[r²SCAN] RuPd2Pt (P4mm, #99), 99Ru Mössbauer spectrum: Ru Mössbauer shift δ (w.r.t. Ru metal) = -0.20 mm/s, eQV_zz(Ru) = -0.10 mm/s, main component V_zz of the EFG tensor at Ru = -1.29 ×10²¹ V/m², EFG asymmetry parameter η at the Ru site = 0.00